DFT results

Task: estimate the optB88-vdW//rev-vdW-DF2 result for the reaction Rh(cod)(Cp)* → Rh(Cp)* + cod* on Rh(111) (cod: 1,5-cyclooctadiene) (remark: this method puts whole depositions too far uphill).
Answer: energy of reaction with all species adsorbed separately -1.22 eV

Q: What does r2SCAN+rVV10//rev-vdW-DF2 give for the reaction AlH3Cl* + RuCl3* → RuHCl3* + AlH2Cl* on Ru(0001) (remark: this method puts whole depositions too far uphill)?
A: The energy of reaction with all species adsorbed separately is -0.29 eV.

Task: estimate the optB88-vdW//rev-vdW-DF2 result for the reaction MoCp(NO)* → Mo(NO)* + (Cp)* on Mo(110) (remark: this method puts whole depositions too far uphill; a ligand is bound by another atom than usual).
Answer: energy of reaction with all species adsorbed separately 0.20 eV

Task: estimate the optB88-vdW//r2SCAN+rVV10 result for the reaction CCTBA → Co2(CO)5(C6H10)* + CO (CCTBA = dicobalt hexacarbonyl tert-butylacetylene) on amorphous SiO2 with 4.1 OH per nm² (1.45 nm² cell) (remark: not checked against measurements; one patch of a glass that a learned potential made; the slab has a lower form).
Answer: reaction energy from the separated reactants to the adsorbed products 0.08 eV, overall energy change of reaction from isolated reactants to isolated products 0.42 eV and desorption energy E<sub>des</sub> of the gas-phase product 0.34 eV